First-principles data

| Formula | Space group | Case | Method | Remark | Result |
|---|---|---|---|---|---|
| ZnCd$_2$S$_3$ | Pmn2$_1$ | neutral vacant cadmium site (site 2 of 2), 24-atom supercell | GGA-PBEsol | doubtful | cell spin magnetic moment 0.480 μ_B; largest local spin magnetic moment μ$_{spin}$ 0.107 μ_B |
| Ca2NCl | P63/mmc | neutral Cl vacancy, 32-atom cell | r²SCAN | - | calculated largest E$_g$ near the Fermi energy 0.700 eV; calculated gap between the highest occupied and lowest unoccupied levels 0.507 eV |
| NiBaGe | - | thin film exposing the (001) face, film thickness ~8 Å, plane indexed on the ordered lattice | HSE | - | calculated VBM–CBM gap 0.00 eV |
| MoV$_6$(100) slab | C2/m | thickness t = 17.8 Å | HSE | doubtful: it includes the strain energy of another functional's geometry | surface energy σ 2.97 J m-2 |
| ZrHg$_3$Se$_2$Br$_6$(001) slab | P2$_1$/c | thickness t = 6.8 Å | HSE | - | mean nearest-neighbour (NN) spacing 2.504 Å; geometric slab thickness excluding atomic radii 4.912 Å; minimum atomic pair distance r$_{min}$ 2.416 Å |
| SnAl$_2$CdO$_6$ | R3 | neutral aluminum-on-tin antisite defect, relative to the pure elements, supercell of 40 atoms | HSE | doubtful: it includes the strain energy of another functional's geometry | defect formation enthalpy ΔH$_f$ -0.69 eV |
| AlNiRuMg(110) slab | F$\bar{4}$3m | thickness t = 12.6 Å | r²SCAN+rVV10 | doubtful | electronic density of states near the Fermi level (within about 0.2 eV) 0.591 states/eV per atom |
| Ca2PbI6 | R-3m | neutral I vacancy (site 3 of 3), 36-atom cell | rev-vdW-DF2 | - | cell spin magnetic moment 1 μ_B; largest local spin magnetic moment μ$_{spin}$ 0.109 μ_B |
| Na3FeF6 | P21/c | - | r²SCAN+rVV10 | - | calculated largest E$_g$ near the Fermi energy 2.841 eV; calculated gap between the highest occupied and lowest unoccupied levels 2.841 eV |
| wolframite-type VInO$_4$ | P2/c | ruthenium-on-indium substitution, substitution level 1/8 | CAM-B3LYP | doubtful | calculated largest E$_g$ near the Fermi energy 5.271 eV |
| Ni$_4$Co(100) slab | I4/m | thickness t = 8.2 Å | GGA-PBEsol | - | electronic density of states near the Fermi level (within about 0.2 eV) 1.435 states/eV per atom; spin polarization near the Fermi level -75.39 %; largest local spin magnetic moment μ$_{spin}$ 1.893 μ_B |
| InPt$_9$Ti$_2$ | P4/mmm | neutral vacant platinum site (site 2 of 4), relative to the pure elements, supercell of 24 atoms | PET-OMat-S (machine-learned potential) | - | defect formation enthalpy ΔH$_f$ 1.97 eV |
| RuRh2Pt | I4/mmm | - | PET-OMat-S (machine-learned potential) | - | compression modulus 261 GPa |
| Al$_{11}$MgN$_8$As$_4$ | P3m1 | far configuration | HSE12s | - | electronic density of states near the Fermi level (within about 0.4 eV) 0.060 states/eV per atom |
| Sn2ZrF8 | C2/m | - | rev-vdW-DF2 | - | average volume per atom 17.4 A^3/atom |
| IrNi | R-3m | (10-10) surface, 5.3 Å film | r²SCAN | - | net spin moment 0.53 μ_B/atom |
| CoLa$_2$Ba$_2$Te$_2$O$_{12}$ | R$\bar{3}$ | - | r²SCAN+rVV10 | - | average volume per atom 13.5 A^3/atom |
| Ni$_2$Co$_5$Mn$_3$(110) slab | P4/mmm | thickness t = 3.4 Å | DFT-LDA | not the ground state | net spin moment 2.06 μ_B/atom |
| ThBaP$_2$O$_8$ | C2/c | germanium-on-phosphorus substitution, substitution level 1/8 | optPBE-vdW | - | calculated largest E$_g$ near the Fermi energy 4.853 eV; calculated gap between the highest occupied and lowest unoccupied levels 0.378 eV |
| Sc$_5$PSe$_4$ | I4/m | - | PET-OMAD-S (machine-learned potential) | - | compression modulus 89 GPa |
| CdAgKS$_2$ | P2/c | neutral vacant potassium site, relative to the pure elements, supercell of 30 atoms | r²SCAN | - | defect formation enthalpy ΔH$_f$ 3.79 eV |
| FeSeO3F | P21/c | neutral Se vacancy, 48-atom cell | PBEsol+DMFT | not the ground state | maximum dynamically screened moment of a d shell in the paramagnetic state 4.756 μ_B; largest instantaneous d-electron local moment 4.779 μ_B |
| MoSc$_2$MgO$_6$ | R3 | - | WC | - | calculated largest E$_g$ near the Fermi energy 2.547 eV; calculated gap between the highest occupied and lowest unoccupied levels 0.000 eV |
| Cd$_3$Mg$_2$STe$_4$ | Cm | - | GGA-PBEsol | - | electron band mass 0.12 m₀ |